formula, symmetry, system, theory, remark, result
amorphous HfO2 on amorphous SiO2, -, O atom (bonded to 3 Hf at 2.08 to 2.13 Å; 2.1 Å from the defect's centre; 5.2 Å into the amorphous HfO2 from the interface) at an O vacancy (charge +2; 5.5 Å into the amorphous HfO2 from the interface) in a stack, PBEsol ΔSCF on HSE06 geometries, atoms' shifts narrowly missed their lab check; one small model of the interface, "O 1s XPS peak shift toward higher binding energy from the average position inside the amorphous HfO2 before the defect is introduced 0.33 eV; initial-state contribution to the O 1s core-level shift relative to the mean line position inside defect-free amorphous HfO2 0.38 eV; O 1s CLS, screening part (ref. mean line inside defect-free a-HfO2) -0.05 eV"
4H-silicon carbide, P63mc, "phosphorus-oxygen pair (P_Si–O_i), 4H polytype, charge +1, on the Si site with 4 C at 1.88 to 1.89 Å and the C site with 4 Si at 1.88 to 1.90 Å, atom: O with 1 C at 1.40 Å and 2 Si at 1.61 to 2.01 Å, part of the defect", PBEsol ΔSCF on r2SCAN geometries, such values missed their lab check, O 1s core-level binding energy shift relative to substitutional O on the C site in charge state +2 -1.36 eV